Computed values

BP (No. 194), atomically thin sheet, thickness of 3 layers
functional: r2SCAN+rVV10
hole mass (harmonic mean over directions): 0.183 m_e

W2S3Se (Cm), sheet, 2 layers
functional: r2SCAN+rVV10
hole mass (harmonic mean over directions): 0.977 m_e

Hf2N8PbSi3 (No. 6)
functional: DFT (PBEsol)
remark: doubtful
hole mass (harmonic mean over directions): 1.257 m_e

ordered AlP0.5As0.5 (No. 160)
functional: DFT (PBE)
hole mass (harmonic mean over directions): 0.282 m_e

ordered Sr0.5Ca0.5PbTi2O6 (No. 139)
functional: DFT (PBE)
remark: doubtful
hole mass (harmonic mean over directions): 1.488 m_e

N2SiZn (No. 166)
functional: rev-vdW-DF2
hole mass (harmonic mean over directions): 0.684 m_e

B2PN (Cm)
functional: DFT (LDA)
hole mass (harmonic mean over directions): 0.494 m_e

Ag3CuI4 (No. 215)
functional: DFT (PBE)
hole mass (harmonic mean over directions): 0.474 m_e
shear modulus (Hill average): 7.75 GPa
Young's modulus (Hill average): 21.33 GPa
elastic constant C11: 34.66 GPa
elastic constant C12: 25.77 GPa
elastic constant C44: 11.24 GPa

BaHfO6PbZr (No. 47)
functional: DFT (PBEsol)
remark: doubtful
hole mass (harmonic mean over directions): 1.599 m_e

YInGaAlN4 (Cm)
functional: DFT (PBE)
hole mass (harmonic mean over directions): 1.742 m_e

CdI2-type I2Mg, atomically thin sheet, thickness of 2 layers
functional: GLLB-SC
hole mass (harmonic mean over directions): 0.710 m_e

ordered Cs0.5K0.5RbZrF6 (No. 156)
functional: DFT (r2SCAN)
remark: doubtful
hole mass (harmonic mean over directions): 7.755 m_e

ordered Cd0.75Zn0.25Te0.5Se0.5 (No. 38)
functional: AM05
hole mass (harmonic mean over directions): 0.161 m_e
energy of mixing from Cd3ZnTe4 and Cd3ZnSe4 in the Amm2 structure: 17.27 meV/atom

Ga6TeSe5 (Cm)
functional: r2SCAN+D3(BJ)
hole mass (harmonic mean over directions): 0.307 m_e

InScAl2O6 (Cm)
functional: mBJ
hole mass (harmonic mean over directions): 2.634 m_e

ordered Sc0.25In0.5Al0.25N (No. 10)
functional: DFT (PBE)
hole mass (harmonic mean over directions): 0.463 m_e

HfKO6ScSn (No. 6)
functional: DFT (PBE)
remark: doubtful
hole mass (harmonic mean over directions): 3.485 m_e

ordered Sn0.125Ge0.125Si0.75O2 (No. 12)
functional: DFT (PBE)
hole mass (harmonic mean over directions): 1.341 m_e
energy of mixing from GeSi3O8 and SnSi3O8 in the P2/m structure: 5.704 meV/atom

BN (P-6m2), sheet, 2 layers
functional: rev-vdW-DF2
hole mass (harmonic mean over directions): 1.305 m_e

S5SeSn3 (No. 146)
functional: PBE+D3(BJ)
hole mass (harmonic mean over directions): 0.750 m_e

O8PbSiZr2 (No. 119)
functional: DFT (PBE)
remark: doubtful
hole mass (harmonic mean over directions): 3.590 m_e

HfMgO3 (No. 12)
functional: DFT (PBEsol)
hole mass (harmonic mean over directions): 2.012 m_e

NbV3O10 (Pm)
functional: DFT (PBEsol)
remark: doubtful
hole mass (harmonic mean over directions): 3.673 m_e

MgO4SiZn (No. 74)
functional: DFT (PBEsol)
hole mass (harmonic mean over directions): 1.134 m_e

Ag2BaS4Ti (No. 23)
functional: rev-vdW-DF2
hole mass (harmonic mean over directions): 0.285 m_e

ordered Cd0.2Mg0.7Zn0.1Te (No. 6)
functional: DFT (PBEsol)
hole mass (harmonic mean over directions): 0.347 m_e
energy of mixing from CdZn4Te5 and CdMg4Te5 in the R3m structure: 5.205 meV/atom

ordered WSe1.5Te0.5 (No. 12)
functional: rev-vdW-DF2
hole mass (harmonic mean over directions): 1.056 m_e

Bi2S3 (C2/m)
functional: rev-vdW-DF2
hole mass (harmonic mean over directions): 0.959 m_e

N4OSTi4 (No. 8)
functional: DFT (r2SCAN)
hole mass (harmonic mean over directions): 3.263 m_e

InAl2P2As (P3m1)
functional: revTPSS
hole mass (harmonic mean over directions): 0.242 m_e

BrHSr (No. 129)
functional: DFT (PBE)
hole mass (harmonic mean over directions): 0.766 m_e

MoSSe (P63mc), sheet, 2 layers
functional: optB88-vdW
hole mass (harmonic mean over directions): 1.173 m_e